First-principles data

When a (100)-oriented β-RbCrCl₃ surface (6.0 Å thick layer) is calculated with hybrid DFT (HSE06) (remark: not the ground state), the magnetization M is 0.80 Bohr magnetons per atom. When a 2D sheet of Hf₃Se₂ is calculated with DFT (r2SCAN), the a is 3.542 Å and the geometric thickness (center to center of the outermost atoms) is 5.738 Å. When a (010)-oriented Cu₂ZnGeS₂Se₂ surface (space group Pmn2₁) (13.2 Å thick layer) is calculated with hybrid DFT (HSE06) (remark: doubtful: it includes the strain energy of another functional's geometry), the surface energy σ is 0.13 J/m2. We ran DFT (PBEsol) on a (100)-oriented LaZn₄ surface (space group Cmcm) (9.4 Å thick layer) and found that its surface energy σ is 1.17 J/m2.